Computed values

[PET-OMAD-S (machine-learned potential)] tetragonal Al₄Ba (I4/mmm), -0.75% isotropic strain within the (001) plane (remark: without LO-TO splitting): highest phonon wavenumber at q = 0 (without LO–TO splitting) = 324 cm^-1
[PET-OMat-S (machine-learned potential)] Cu3AsTe4 (I-42m) (remark: without LO-TO splitting): highest phonon wavenumber at q = 0 (without LO–TO splitting) = 183 cm^-1
[PET-OMAD-S (machine-learned potential)] hexagonal AlIrLu (P6̄2m), (0001)-plane biaxial strain: -3.6%, cell clamped out of plane (remark: without LO-TO splitting): highest phonon wavenumber at q = 0 (without LO–TO splitting) = 412 cm^-1
[EAM (force field)] monoclinic Pd₈Co₃ (C2/m) (remark: without LO-TO splitting): highest phonon wavenumber at q = 0 (without LO–TO splitting) = 237 cm^-1
[CAM-B3LYP] cubic TiMg₆O₈ (Fm3̄m) (remark: without LO-TO splitting): highest phonon wavenumber at q = 0 (without LO–TO splitting) = 702 cm^-1
[PET-OMat-S (machine-learned potential)] CsHAs2MoO9 (P21/c) (remark: without LO-TO splitting): highest phonon wavenumber at q = 0 (without LO–TO splitting) = 2671 cm^-1
[PBEsol] trigonal ordered Cd₀.₅Zn₀.₅Se (P3m1) (remark: without LO-TO splitting): highest phonon wavenumber at q = 0 (without LO–TO splitting) = 210 cm^-1
[MACE-MPA-0 (machine-learned potential)] Ti2Fe3Co2 (Cm) (remark: without LO-TO splitting): highest phonon wavenumber at q = 0 (without LO–TO splitting) = 280 cm^-1